Task: estimate the PBEsol result for Mg2PtSi (P63/mmc).
Answer: resistivity from phonons at 300 K (in the basal plane) 9.569 μΩ cm, resistivity from phonons at 300 K (along c) 65.53 μΩ cm, electron-phonon coupling constant λ 0.283 and electrons' mean free path at 300 K 15.28 nm

Q: What does r2SCAN give for NbW3RuC5 (P3m1)?
A: The resistivity from phonons at 300 K (in the basal plane) is 29.32 μΩ cm, the resistivity from phonons at 300 K (along c) is 255.1 μΩ cm, the electron-phonon coupling constant λ is 0.245 and the electrons' mean free path at 300 K is 6.957 nm.

Q: What does r2SCAN give for HfZrNbN2 (R3m)?
A: The resistivity from phonons at 300 K (in the basal plane) is 42.91 μΩ cm, the resistivity from phonons at 300 K (along c) is 16.73 μΩ cm, the electron-phonon coupling constant λ is 0.605 and the electrons' mean free path at 300 K is 4.797 nm.

Task: estimate the PBEsol result for HfSc₂Ru₃ (P4/mmm) (remark: doubtful).
Answer: resistivity from phonons at 300 K (in the basal plane) 5.936 μΩ cm and electron-phonon coupling constant λ 0.244

Q: What does r2SCAN give for YZn2Al2 (I4/mmm)?
A: The resistivity from phonons at 300 K (in the basal plane) is 10.15 μΩ cm, the resistivity from phonons at 300 K (along c) is 19.82 μΩ cm, the electron-phonon coupling constant λ is 0.251 and the electrons' mean free path at 300 K is 15.84 nm.

Q: What does r2SCAN give for Nb₄GeSiN₂ (P-6m2)?
A: The resistivity from phonons at 300 K (in the basal plane) is 51.56 μΩ cm, the resistivity from phonons at 300 K (along c) is 36.84 μΩ cm, the electron-phonon coupling constant λ is 0.969 and the electrons' mean free path at 300 K is 3.174 nm.

Q: What does PBEsol give for molybdenum monoarsenide (P-6m2)?
A: The resistivity from phonons at 300 K (in the basal plane) is 15.00 μΩ cm, the resistivity from phonons at 300 K (along c) is 11.15 μΩ cm, the electron-phonon coupling constant λ is 0.263 and the electrons' mean free path at 300 K is 9.433 nm.

Q: What does r2SCAN give for Ta₂VC₂ (R-3m)?
A: The resistivity from phonons at 300 K (in the basal plane) is 18.37 μΩ cm, the resistivity from phonons at 300 K (along c) is 13.06 μΩ cm, the electron-phonon coupling constant λ is 0.396 and the electrons' mean free path at 300 K is 8.161 nm.

Task: estimate the PBEsol result for SrIrGe3 (I4mm) (on the lattice of SrNiGe3).
Answer: resistivity from phonons at 300 K (in the basal plane) 24.85 μΩ cm, resistivity from phonons at 300 K (along c) 16.95 μΩ cm, electron-phonon coupling constant λ 0.350 and electrons' mean free path at 300 K 9.771 nm

Task: estimate the PBEsol result for Sc₄SiGeS₂ (I-4m2) (on the lattice of Y4SiGeS2) (remark: doubtful).
Answer: resistivity from phonons at 300 K (in the basal plane) 62.27 μΩ cm, resistivity from phonons at 300 K (along c) 55.02 μΩ cm, electron-phonon coupling constant λ 0.228 and electrons' mean free path at 300 K 8.885 nm

Q: What does r2SCAN give for La₂PtPdP₂ (P-6m2)?
A: The resistivity from phonons at 300 K (in the basal plane) is 36.33 μΩ cm, the resistivity from phonons at 300 K (along c) is 153.9 μΩ cm, the electron-phonon coupling constant λ is 0.211 and the electrons' mean free path at 300 K is 8.914 nm.

Task: estimate the PBEsol result for SrAu₂Cd (R-3m) (on the lattice of SrAu2In).
Answer: resistivity from phonons at 300 K (in the basal plane) 8.689 μΩ cm, resistivity from phonons at 300 K (along c) 30.58 μΩ cm, electron-phonon coupling constant λ 0.370 and electrons' mean free path at 300 K 12.19 nm

Q: What does PBEsol give for vanadium digermanide (I4/mmm)?
A: The resistivity from phonons at 300 K (in the basal plane) is 11.43 μΩ cm, the resistivity from phonons at 300 K (along c) is 16.46 μΩ cm, the electron-phonon coupling constant λ is 0.221 and the electrons' mean free path at 300 K is 10.50 nm.

Q: What does PBEsol give for BaLiCuSi (R3m) (on the lattice of BaPdCuSi)?
A: The resistivity from phonons at 300 K (in the basal plane) is 29.83 μΩ cm, the resistivity from phonons at 300 K (along c) is 94.18 μΩ cm, the electron-phonon coupling constant λ is 0.454 and the electrons' mean free path at 300 K is 6.039 nm.

Q: What does PBEsol give for fcc Ir (Fm-3m) (-1.6% biaxial strain in the (111) plane)?
A: The resistivity from phonons at 300 K (in the basal plane) is 3.934 μΩ cm, the resistivity from phonons at 300 K (along c) is 3.875 μΩ cm, the electron-phonon coupling constant λ is 0.379 and the electrons' mean free path at 300 K is 9.958 nm.
Experiment gives unstrained Ir (Fm-3m) a resistivity of 5.3 μΩ cm (298 K, near room temperature) and an electron–phonon coupling constant of 0.33 (by McMillan's formula, from Tc and Debye temperature with mu* = 0.13). Experiment gives unstrained Ir (fcc, Fm-3m) a resistivity of 5.1 μΩ cm (293 K).

Task: estimate the r2SCAN result for Y₄Ru₃In (P4/mmm).
Answer: resistivity from phonons at 300 K (in the basal plane) 16.92 μΩ cm, resistivity from phonons at 300 K (along c) 11.94 μΩ cm, electron-phonon coupling constant λ 0.246 and electrons' mean free path at 300 K 10.90 nm

Task: estimate the r2SCAN result for Mg₂HfIn (P4/mmm).
Answer: resistivity from phonons at 300 K (in the basal plane) 13.77 μΩ cm, resistivity from phonons at 300 K (along c) 15.22 μΩ cm, electron-phonon coupling constant λ 0.194 and electrons' mean free path at 300 K 13.83 nm

Q: What does r2SCAN give for HfPdAgSi2 (I-4m2)?
A: The resistivity from phonons at 300 K (in the basal plane) is 30.49 μΩ cm, the resistivity from phonons at 300 K (along c) is 25.18 μΩ cm, the electron-phonon coupling constant λ is 0.468 and the electrons' mean free path at 300 K is 6.134 nm.

Q: What does r2SCAN give for La₂RhNiB₂N₂ (P-4m2)?
A: The resistivity from phonons at 300 K (in the basal plane) is 25.73 μΩ cm, the resistivity from phonons at 300 K (along c) is 19.97 μΩ cm, the electron-phonon coupling constant λ is 0.416 and the electrons' mean free path at 300 K is 7.792 nm.

Q: What does r2SCAN give for SrPt₂ZnCd (I-4m2) (on the lattice of SrPt2ZnIn)?
A: The resistivity from phonons at 300 K (in the basal plane) is 17.03 μΩ cm, the resistivity from phonons at 300 K (along c) is 9.960 μΩ cm, the electron-phonon coupling constant λ is 0.299 and the electrons' mean free path at 300 K is 12.20 nm.

Q: What does PBEsol give for TaNbNi₂ (P4/mmm)?
A: The resistivity from phonons at 300 K (in the basal plane) is 16.37 μΩ cm, the resistivity from phonons at 300 K (along c) is 14.47 μΩ cm, the electron-phonon coupling constant λ is 0.603 and the electrons' mean free path at 300 K is 4.325 nm.

Q: What does PBEsol give for silver (+1.5% biaxial strain in the (111) plane)?
A: The resistivity from phonons at 300 K (in the basal plane) is 1.777 μΩ cm, the resistivity from phonons at 300 K (along c) is 1.704 μΩ cm, the electron-phonon coupling constant λ is 0.132 and the electrons' mean free path at 300 K is 49.82 nm.
Measurements on unstrained Ag (Fm-3m) find a resistivity of 1.6 μΩ cm (bulk), a resistivity of 1.61 μΩ cm (bulk) and an electron–phonon coupling constant of 0.1 (point-contact (transport-like) lambda, free-electron model, point-contact spectroscopy).

Task: estimate the r2SCAN result for aluminum diboride (P6/mmm).
Answer: resistivity from phonons at 300 K (in the basal plane) 4.214 μΩ cm, resistivity from phonons at 300 K (along c) 3.533 μΩ cm, electron-phonon coupling constant λ 0.476 and electrons' mean free path at 300 K 27.21 nm

Task: estimate the r2SCAN result for RhPt (R-3m).
Answer: resistivity from phonons at 300 K (in the basal plane) 8.491 μΩ cm, resistivity from phonons at 300 K (along c) 7.037 μΩ cm, electron-phonon coupling constant λ 0.507 and electrons' mean free path at 300 K 5.345 nm